DFT results

- InRhZrMg (F-43m, No. 216): r2SCAN hole conductivity effective mass (directional harmonic mean) 0.747 mₑ
- Au3Pd3Sc (R-3, No. 148): r2SCAN density of states N(E) averaged over approximately EF ± 0.4 eV 0.447 states/eV per atom
- TiRhCu (I4mm), (110) surface, 11.1 Å film: AM05 calculated band gap Eg 0.0 eV
- Ga2Pd5Mg (I4/mmm, No. 139), neutral vacancy on the Pd sublattice (next to 4 Ga, 2 Mg and 6 Pd), 32-atom cell, μi = μi(pure element): PET-MAD-S 1.6 (machine-learned potential) defect formation enthalpy ΔHf 1.3 eV
- Ti2FeLiO6 (R3, No. 146), neutral vacancy on the O sublattice (site 1 of 2), 40 atoms/cell: r2SCAN (remark: not the ground state) calculated widest gap in the density of states around EF 0.954 eV, calculated energy gap between occupied and unoccupied states 0.168 eV
- GaAl6P4As3 (Imm2), Si substituting for P (site 2 of 2), 1 in 8: r2SCAN lattice constant a 3.952 angstrom, unit-cell edge length b 27.72 angstrom, lattice parameter c 5.550 angstrom, average nearest-neighbor distance at the 4-coordinate dopant site 2.431 angstrom, ΔV/V (per-atom volumes) 1.015 %
- Sr2NF (Fd-3m, No. 227): HSE06 (remark: doubtful) hole conductivity effective mass (directional harmonic mean) 5.152 mₑ
- Mg2Pd2Pt4B (I4/mmm): LAK (remark: doubtful: it includes the strain energy of another functional's geometry) mixing energy relative to Mg2Pt6B and Mg2Pd6B in the Fm-3m structure -31.16 meV/atom